Computed values

According to HSE06 ΔSCF on r²SCAN geometries, a Zn atom (neighbours O at 1.97, 2.08 and 2.09 Å; H at 1.56 Å; nearest metal Ga at 2.97 Å; 1.56 Å from the defect) at interstitial H (charge -1; as H on metal; nearest metals Zn at 1.6 Å, Ga at 2.4 Å, Zn at 2.8 Å, Zn at 2.9 Å and Zn at 3.0 Å) in amorphous In-Ga-Zn oxide (In:Ga:Zn = 1:3:6) (remark: not checked against measurements; a learned potential made the glass; usually not the lowest form at this charge; without the cell's charged background, about 0.2 eV higher per unit of positive charge) has a Zn 2p chemical shift in binding energy, referenced to the average of all Zn sites in the defect-free film of -0.03 eV.
At the r²SCAN+rVV10 level, a single Ru adatom on the Ta_0.75Zn_0.25 top layer of Ta(110) (remark: the added element's arrangement is assumed) shows a shortest distance to an Ta atom at the most stable adsorption site of 2.41 Å, a height h at the preferred adsorption site, above the top atom of the clean surface of 1.29 Å, a Bader charge q in the most favorable site of -0.97 e and a Hirshfeld spin moment (absolute value) of the adsorbed atom at its global-minimum adsorption site of 0.00 μB.
According to r²SCAN+rVV10//rev-vdW-DF2, CH3Cl/β-Mo2N(001) (mixed Mo/N termination) (remark: the same calculation in rev-vdW-DF2 missed its lab check) has an adsorption energy E_ads (negative = bound) of -0.85 eV and a formation energy relative to CH4(g), HCl(g) and H2(g) of 0.10 eV.
At the ωB97M-V/C-PCM//B3LYP-D4 level, the aqueous cleavage of the Si-H bond of Si(OSiH3)3-H (a cluster model of silicon's native oxide) by OH⁻ with N(CH3)4⁺ (extra explicit H2O: 3, etchant: 1 mol/L, preassociated, mechanism: associative) (remark: this method missed its lab check) shows an activation free energy at 25 °C (largest rise from the reactants or any earlier minimum) of 57.9 kJ/mol and a log10 k (Eyring, per bond, k in s⁻¹, 25 °C, 1 M preassociated etchant) of 2.6.
According to r²SCAN+rVV10, the reaction HfCl4 → HfCl3* + Cl* at a full inhibitor layer of HCOOH (bound by HCOOH → CHO2* + ½ H2; 7.6 per nm²) on pristine Ru(0001) (cell footprint 1.57 nm²) (remark: not checked against measurements; from a constrained structure, not a true saddle; the inhibitors move aside, over an unknown barrier) has a transition-state energy relative to the separated reactants of 0.18 eV, a transition-state energy relative to the adsorbed state of 1.34 eV and a change in transition-state energy due to the inhibitor (inhibited − uninhibited, most favorable site on each) of 3.00 eV.
According to DD-r²SCAN, a Ga-vacancy complex (v_{Ge}–Ga_{Ge}) in Ge (N↑ − N↓ equivalent to 0 μB at q = -1 and 1 μB at q = -2) (remark: the spin is unsure; depends on the cell's size) has a (2-/-) defect level above the top of the valence band of 0.35 eV and a (2-/-) defect level below the bottom of the conduction band of 0.36 eV.
According to optB88-vdW//rev-vdW-DF2, cubic N2Zn3 (remark: not checked against measurements) has a Gibbs free energy of formation at 200 °C from solid Zn and N2 gas at 1 bar (harmonic approximation) of 0.182 eV atom⁻¹, a Gibbs free energy of formation at 300 °C from solid Zn and N2 gas at 1 bar (harmonic approximation) of 0.220 eV atom⁻¹ and a Gibbs free energy of formation at 400 °C from solid Zn and N2 gas at 1 bar (harmonic approximation) of 0.257 eV atom⁻¹.
At the r²SCAN+rVV10 level, the reaction HfCl4 → HfCl3* + Cl* at a full inhibitor layer of ethanethiol (bound by EtSH → C2H5S* + ½ H2; 6.1 per nm²) on pristine W(110) (cell footprint 1.48 nm²) (remark: not checked against measurements; an unconfirmed saddle; other bonds change too; the inhibitors move aside, over an unknown barrier) shows a transition-state energy relative to the separated reactants of -0.87 eV and a change in transition-state energy due to the inhibitor (inhibited − uninhibited, most favorable site on each) of 2.15 eV.
According to HSE06 (partly with r²SCAN force constants) + T-matrix and Boltzmann transport, substitutional As on the P site in zincblende AlP (No. 216) (neutral defects at 1e20 cm⁻³) (remark: the same calculation in r2SCAN missed its lab check) has a mean phonon-defect scattering rate τ⁻¹ at 1 THz from the mass perturbation VM alone of 0.098 ns⁻¹, a mean phonon-defect scattering rate τ⁻¹ at 1.5 THz from the mass perturbation VM alone of 0.61 ns⁻¹, a mean phonon-defect scattering rate τ⁻¹ at 2 THz from the mass perturbation VM alone of 2.7 ns⁻¹, a mean phonon-defect scattering rate τ⁻¹ at 3 THz from the mass perturbation VM alone of 46 ns⁻¹, a mean phonon-defect scattering rate τ⁻¹ at 4 THz from the mass perturbation VM alone of 57 ns⁻¹ and a mean phonon-defect scattering rate τ⁻¹ at 6 THz from the mass perturbation VM alone of 30 ns⁻¹.
According to r²SCAN on r²SCAN+rVV10 geometries, a freestanding (001)-oriented HfO2 thin film 6 cation layers thick, cut from the ferroelectric orthorhombic Pca2_1 phase (spontaneous polarization along c, positive termination takes up 1 OH⁻ and negative termination 1 H⁺, both per 26 Å²) (remark: not checked against measurements) has a surface formation energy (mean of both faces, relative to the crystal and free H2O at 0 K) of 1.4 J m⁻², a relative energy (references: bulk monoclinic P21/c and free H2O, 0 K) of 433.5 meV per cation and a ΔE_bulk of the parent phase relative to the m-phase (P21/c) of 61.7 meV per cation.
According to a collision-limit estimate on ωB97M(2)//PBE0-D3(BJ), the gas-phase reaction Sc(OtBu)3 → Sc(OtBu)2 + OtBu (remark: not checked against measurements) has a log10 k∞ (s⁻¹), upper bound, 200 °C of -34.3, a log10 k∞ (s⁻¹), upper bound, 300 °C of -25.0 and a log10 k∞ (s⁻¹), upper bound, 400 °C of -18.5.
At the rev-vdW-DF2 level, PH3 on unpassivated TiN(100) (molecular adsorption, coverage 0.86 nm⁻²) (remark: the same calculation in r2SCAN+rVV10 missed its lab check; the program warned about an electronic state) shows an adsorption energy (negative if bound) of -0.62 eV.